First-principles data

Co6Ni2B in P4/mmm
functional: r²SCAN
G: 59 GPa
elastic modulus (E): 160 GPa

YMn2Si2C in P4/mmm
functional: r²SCAN
G: 95 GPa
elastic modulus (E): 228 GPa

FePd2Se2 in Ibam
functional: r²SCAN
G: 33 GPa
elastic modulus (E): 89 GPa

NiPd11Tl4H3 in P4mm
functional: r²SCAN
G: 46 GPa
elastic modulus (E): 125 GPa

MgZnFe4O8 in R3m
functional: r2SCAN+U
G: 79 GPa
elastic modulus (E): 207 GPa

NaLi4Sc6Cr3O6(CO3)10 in P1
functional: r²SCAN
G: 38 GPa
elastic modulus (E): 97 GPa

CsCu6F18 in P2/m
functional: r2SCAN+U
G: 45 GPa
elastic modulus (E): 114 GPa

NaCuO2 (sodium cuprate(III)) in R-3m
functional: r2SCAN+U
G: 79 GPa
elastic modulus (E): 197 GPa

Mg4Hf3V2N9 in C2/m
functional: r²SCAN
G: 162 GPa
elastic modulus (E): 385 GPa

FeWO3F3 in R3
functional: r2SCAN+U+rVV10
G: 50 GPa
elastic modulus (E): 104 GPa

Mn3Hg in P-4m2
functional: r²SCAN
G: 43 GPa
elastic modulus (E): 111 GPa

KNiC13NF4 in P1
functional: r2SCAN+rVV10
G: 55 GPa
elastic modulus (E): 133 GPa

Tl3CdNi4O14 in R-3m
functional: r²SCAN
G: 85 GPa
elastic modulus (E): 223 GPa

CaNbO3 in Pnma
functional: GGA-PBEsol
G: 79 GPa
elastic modulus (E): 205 GPa

MnPt4Ag in P4/mmm
functional: r²SCAN
G: 67 GPa
elastic modulus (E): 181 GPa

Ba4Be4Si19 in I-43m
functional: r²SCAN
G: 68 GPa
elastic modulus (E): 157 GPa